Simulation summary

Cd3Hg2Se5 (space group Cm), neutral Se interstitial, 30-atom cell, from the pure elements / GGA-PBEsol / defect formation enthalpy ΔH_f: 1.37 eV
Sc4GeO8 (space group C2/m), (110) surface, 8.9 Å thick / HISS (remark: doubtful: it includes the strain energy of another functional's geometry) / surface formation energy: 1.51 J m-2
Na4AgCl5 (sodium silver chloride) (space group R-3m), (11-20) surface, 7.9 Å thick / GGA-PBEsol / ionisation energy: 5.43 eV
ScPd5As (scandium palladium arsenide) (space group P4/mmm) / r²SCAN+rVV10+SOC / density of states N(E) averaged over approximately E_F ± 0.4 eV: 0.235 states/eV per atom